DFT results

## low quartz (silicon dioxide), arsenic–hydrogen complex (As_{Si}–H_{i}), net spin 1 μB at charge +1 and 0 μB at charge 0, in a metastable form at charge 0
DFT (r2SCAN) results
remark: one charge is never the lowest (negative U); such values missed their lab check
lattice relaxation energy in charge state +1, starting from the relaxed structure of charge state 0: 1.32 eV
Huang–Rhys factor for lattice relaxation after the charge-state change 0 → +1, evaluated in charge state +1: 43
effective phonon energy at charge +1, +1/0 configuration coordinate: 25 meV
lattice relaxation energy in charge state 0, starting from the relaxed structure of charge state +1: 1.71 eV
Huang–Rhys factor for lattice relaxation after the charge-state change +1 → 0, evaluated in charge state 0: 57
effective phonon energy at charge 0, +1/0 configuration coordinate: 25 meV

## the aqueous conversion of [Zn(C3H4N2)2(H2O)4]²⁺ (octahedral, singlet, ligand bound by 2 ring N, protonated at ring N ×2) to [Zn(C3H4N2)2(H2O)2]²⁺ (tetrahedral, singlet, ligand bound by 2 ring N, protonated at ring N ×2), balanced by liquid water; ligand, in any protonation state: pyrazole
PBE0-D3(BJ)/SMD//B3LYP-D4 with no outer waters results
remark: not checked against measurements
standard Gibbs free energy change at 25 °C: 1.1 kJ mol⁻¹

## amorphous Al2O3 on amorphous InGaZnO4, O atom (bonded to 1 H at 0.98 Å, 1 Ga at 1.88 Å and 1 Zn at 2.02 Å; bonded to the added H; 2.2 Å into the amorphous InGaZnO4 from the interface) at Si on Ga's site with added H (charge +2; 2.2 Å into the amorphous InGaZnO4 from the interface) in a stack
HSE06 ΔSCF results
remark: atoms' shifts narrowly missed their lab check; one small model of the interface; includes a wider rearrangement of the stack
O 1s chemical shift relative to the same atom in the absence of the defect: 1.86 eV

## a-HfO2, reaction Hf-O + HBr → Hf-Br + H-O of one molecule with one Hf-O bond, at one 2.21 Å bond picked for a low transition state, with the attacked Hf bonded to 7 O, and the leaving O to 3 Hf at angles of 93° and 122° to the bond
r²SCAN+rVV10 results
remark: a learned potential made the glass
calculated Eg (Γ point, unreacted cell without the molecule): 4.43 eV

## initially bare AlN(10-10), after adsorbing 1.1 HF per nm², 0.93 nm² cell
r²SCAN+rVV10 results
mean Bader charge before modification of surface Al bonded to 1 F of the added atoms: 2.43 e
Q_Bader (mean, after modification) of surface Al bonded to 1 added F: 2.54 e
⟨d(Al–N)⟩ of the intact back bonds before modification for surface Al bonded to 1 of the added F atoms: 1.810 Å
mean bond distance from surface Al carrying 1 added F to its back-bonded N neighbors, intact bonds, after modification: 1.889 Å

## freestanding (110)-oriented rutile TiO2 (P42/mnm) film 4 cation layers thick, 2×1 cell, with 2 × (O replaced by 2 F) on each face per 38 Å² cell
one-shot HSE06 on r²SCAN+rVV10 orbitals and geometries results
remark: this method missed its lab check; the k-mesh can miss a band edge
ionisation potential from the bulk valence band maximum averaged over the two faces: 9.51 eV

## clean Mo(110), ordered monolayer of the carboxylic acid C9H18O2 (R-COOH → RCOO* + ½ H2, R = octyl), 3.58 molecules per nm², 1 per cell
optB88-vdW on rev-vdW-DF2 geometries results
remark: not checked against measurements; noisy by about 0.05 eV
work function Φ of the uncoated substrate: 4.85 eV

## amorphous In-Zn oxide (In:Zn = 1:1), O atom (bonded to 3 In and 1 Zn; 2.37 Å from the defect) at an O vacancy holding one H (charge -1; as H on metal; the missing O was bonded to 3 In and 1 Zn; nearest metals In at 1.7 Å, In at 2.3 Å, In at 2.5 Å, In at 2.5 Å and Zn at 3.5 Å)
DFT (r2SCAN) results
remark: not checked against measurements; a learned potential made the glass; it may ionize in a larger cell; metals trap two of the electrons, and in HSE06 such forms are almost never as stable as charge +1; without the cell's charged background, about 0.2 eV higher per unit of positive charge; with the core hole its sign may differ
initial-state O 1s core-level shift (CLS) from the mean O binding energy in the defect-free film: -0.08 eV
ΔEB(O 1s, initial state) with respect to the same site in the defect-free cell: -0.01 eV

## CCl⁻ + O dissociation channel of electron attachment to an isolated ClCO molecule
r²SCAN-D4//ωB97X-D3(BJ) results
remark: not checked against measurements
thermochemical onset at 0 K: 6.04 eV

## InGaZnO4 (P2/m), vacancy of In next to interstitial H, with its cations ordered, in its lowest form at each charge
HSEsol results
remark: not checked against measurements
relaxation volume at charge -1, Fermi level at the top of the valence band: 0.8 Å^3
defect relaxation volume in charge state -1 at EF = E_CBM: -2.9 Å^3

## the gas-phase dissociative electron attachment e⁻ + YH(OEt)2 → YH(OEt)⁻ + OEt
r²SCAN-D4//ωB97X-D3(BJ) results
remark: not checked against measurements; a structure keeps a stray imaginary mode
thermochemical onset at 0 K: 3.91 eV

## one fluorine atom introduced into the amorphous WSi2 structure, mean over cells, without zero-point energy
PBEsol on rescaled r²SCAN geometries results
remark: not checked against measurements; a cell of the glass isn't fully settled; a most stable site has a host atom moved to another place, and a lower one may have been missed; a learned potential made the glass
incorporation energy per atom at the most stable site (F2 gas reference): -2.37 eV

## gas-phase ion-pair formation e⁻ + FeCpCl → FeCl⁺ + Cp⁻ + e⁻
B2GP-PLYP-D3(BJ)//ωB97X-D3(BJ) results
remark: not checked against measurements
thermochemical onset at 0 K: 9.93 eV

## alpha-Al2O3 (R-3c), Cl on O's site next to interstitial H, charge 0, C1 symmetry, local vibrational mode: the 3rd highest of 3, a bend or wag of H across its bonds to Al and Al
RPBE at r²SCAN's lattice results
harmonic wavenumber for a supercell of 80 lattice sites with single-k-point sampling: 1284 1/cm

## acetic acid adsorbed on bare C54-TiSi2(001), coverage 0.64 per nm², intact
r²SCAN+rVV10 results
remark: the thin slab distorts; the surface is metastable, as it has a lower form
shortest bond length between an O atom of the adsorbate and an Ti atom of the surface: 2.15 Å
shortest bond length between an C atom of the adsorbate and an Si atom of the surface: 1.98 Å
shortest bond length between an O atom of the adsorbate and an Si atom of the surface: 1.83 Å
largest Δr(C–O) upon adsorption: 0.219 Å
maximum adsorption-induced C–C bond length change: 0.007 Å
largest Δr(C–H) upon adsorption: 0.006 Å

## amorphous InGaZnO_x (In/Ga/Zn molar ratio 4/2/3), O atom (bonded to 3 In and 1 Ga; 3.02 Å from the defect) at interstitial H (charge -1; as a hydroxyl; nearest metals Zn at 2.5 Å, In at 2.5 Å, In at 2.5 Å, In at 2.7 Å and Zn at 2.9 Å)
DFT (r2SCAN) results
remark: such values missed their lab check; a learned potential made the glass; it may ionize in a larger cell; metals trap two of the electrons, and in HSE06 such forms are almost never as stable as charge +1
¹⁷O quadrupolar coupling constant C_Q: 2.16 MHz
ηQ: 0.56

## reaction Mo(N(CH3)2)4* → Mo(CH3NCH2)(N(CH3)2)3* + H* on Si-terminated tetragonal MoSi2(112) precovered with 15.7 Si per nm², 1.65 nm² cell
RPBE//rev-vdW-DF2 results
remark: the surface itself rearranges; the layer rearranges into a lower form than its reference; an adsorbed state may be short-lived; the barrier may be too high, as the path starts above the reactants' lowest state; the search may have missed a lower arrangement of the layer; the layer is metastable
energy barrier for the surface reaction from the adsorbed initial state: 1.22 eV

## amorphous InGaZnO_x (In/Ga/Zn molar ratio 1/3/2), Ga atom (bonded to 4 O at 1.79 to 1.93 Å), defect-free, quenched sample 2
HSE06 on r²SCAN geometries results
remark: such values missed their lab check; a learned potential made the glass
⁷¹Ga QCC (C_Q): -23.2 MHz

## Si(111) with a single hydrogen atom chemisorbed on each first-layer silicon atom, etch step (*Si)SiF3 + HCl(g) → *SiH + SiClF3(g) (HCl breaking the last Si-Si back bond), 1.15 nm² cell
rev-vdW-DF2//r²SCAN+rVV10 results
remark: not checked against measurements
reactant adsorption energy (negative if bound): -0.18 eV
E_rxn (non-interacting products minus non-interacting reactants): -0.54 eV
reaction energy ΔEr (free reactants to adsorbed products, desorption excluded): -0.73 eV
desorption energy E_des of the volatile product: 0.19 eV

## the reactant complex of the gas-phase protolysis SnCl2 + CH3OH → Sn(CH3O)Cl + HCl, singlet
PBE0-D3(BJ)//ωB97X-D3(BJ) results
remark: not checked against measurements
relative enthalpy at 298 K (vs. separated reactants): -70.5 kJ mol⁻¹

## orthorhombic platinum monosilicide (Pnma), vacancies created by randomly removing Pt atoms, 6.0 per 100 lattice sites, or 12% of the Pt sites
r²SCAN on PBEsol geometries results
remark: the perfect host distorts too
density of states at the Fermi level: 0.23 states/(eV atom)

## CsCl-type AuZn
RPBE results
remark: not checked against measurements; the lattice has imaginary phonons at 295 K in one or more functionals
spin-summed Fermi surface area: 36.0 Å⁻²
average Fermi velocity: 14.8 ×10⁵ m/s
density of states at the Fermi level: 0.253 states/(eV atom)

## NH2/NH-terminated β-Si3N4(0001) (6.0 NH2 nm⁻², 6.0 NH nm⁻²), band of the rock of CH3 bonded to N (mixed with the antisymmetric Hf-N stretch of N bonded to two C and Hf; the 3rd highest in wavenumber of 3 such; 2 modes per cell) at the reacting site after the step N-H* + Hf(NMe2)4 → N-Hf(NMe2)3* + HNMe2, 1.5 nm² cell
r²SCAN+rVV10 results
remark: such values missed their lab check in r2SCAN+rVV10; the product may have lower forms
harmonic vibrational frequency of the band's lowest mode: 513 1/cm
highest harmonic normal-mode frequency within the band: 521 1/cm

## elementary step CH3C(CH3)NC(CH3)(O)O* + * → CH3C(CH3)N* + CH3C(O)O* on Cu(111)
RPBE//rev-vdW-DF2 results
remark: not checked against measurements
ΔE of reaction with adsorbates at infinite separation: -1.61 eV